- TiCo5 [Cmmm], (100) surface, 3.5 Å film: optB88-vdW (remark: doubtful) calculated band gap 0.00 eV
- GaAlLi₂Te₄ [Pc]: PBE0 calculated band gap 3.27 eV
- AlVO₃ (100) surface [P2₁/m], 9.8 Å film: hybrid DFT (HSE06) (remark: not the ground state) calculated band gap 2.58 eV
- Cd₄TeS₂Se [Cm]: GW (G0W0 from r2SCAN) calculated band gap 1.44 eV
- RhIr₃, (111)-oriented film, about 9 Å thick: hybrid DFT (HSE06) calculated band gap 0.00 eV
- Rh₂CaSi₂ (100) surface [I4/mmm], 8.1 Å film: DFT (PBEsol) calculated band gap 0.00 eV
- LiNbO3-type zinc tin trioxide: B1WC calculated band gap 2.94 eV; vs expt.: band gap = 3.4 eV
- Y3Ag2Al [P4/mmm]: DFT (r2SCAN) calculated band gap 0.00 eV
- CuHf₂Ge₂ (010) surface [C2/m], 7.6 Å film: hybrid DFT (HSE06) calculated band gap 0.00 eV
- ordered Hf₀.₅Zr₁.₅Pd [P4mm]: HISS calculated band gap 0.00 eV
- PtCo₂Fe₃ (101̄0) surface [P3̄m1], 7.0 Å film: hybrid DFT (HSE06) calculated band gap 0.00 eV
- TaZr₃C₂N₂ (112̄0) surface [R3̄m], 4.8 Å film: hybrid DFT (HSE06) calculated band gap 0.00 eV
- SnPbSe₂ [P2₁/m]: r2SCAN+rVV10 calculated band gap 0.71 eV
- YGe₂NbO₆ (010) surface [Amm2], 9.3 Å film: DFT (LDA) calculated band gap 2.71 eV
- Al₂GaPAs₂ (100) surface [Immm], 7.2 Å film: vdW-DF-cx calculated band gap 0.00 eV
- Ag₃Pd₅ (110) surface [Fmmm], 4.5 Å film: DFT (PBEsol) calculated band gap 0.00 eV
- AlCo₃Nb₂ [P6₃/mmc]: BEEF-vdW calculated band gap 0.00 eV
- RbCs₃C₄O₄ [Amm2]: DFT (PBEsol) calculated band gap 2.43 eV
- Ga₅CuTi₄ (110) surface [P4/m], 13.1 Å film: hybrid DFT (HSE06) calculated band gap 0.00 eV
- TaNb6Ru7 [C2/m]: BEEF-vdW calculated band gap 0.00 eV
- TaNbCo2P2 [Pmn21]: DFT (r2SCAN) calculated band gap 0.00 eV
- Pb₂NaRbAs₂ [P3m1]: GW (G0W0 from PBEsol) calculated band gap 0.52 eV
- Pd₂Y₂Si [C2/m]: hybrid DFT (HSE06) calculated band gap 0.00 eV
- CuPtW (100) surface [P4/nmm], 5.5 Å film: DFT (LDA) calculated band gap 0.00 eV
- InPt₃Rh [Cmcm]: HSE12 calculated band gap 0.00 eV
- La₂Y₂Sb₃Bi [I4/mmm]: DFT (PBEsol) calculated band gap 0.00 eV
- Fr2TlRhF6 [Fm-3m]: hybrid DFT (HSE06) calculated band gap 4.32 eV
- Heusler CuNi₂Sb (110) surface, 10.4 Å film: HSE12s+SOC calculated band gap 0.00 eV
- Hf₂ZrSe₅S [Cm]: HSE06+D3(BJ) calculated band gap 1.21 eV
- Mo₄NbSSe₉ [Cm], two-dimensional crystal, 1 layer: HSE06+D3(BJ) calculated band gap 0.00 eV
- CoUAs₂ (100) surface [P4/nmm], 3.9 Å film: LDA+SOC calculated band gap 0.00 eV
- NbGe [P213]: hybrid DFT (HSE06) calculated band gap 0.00 eV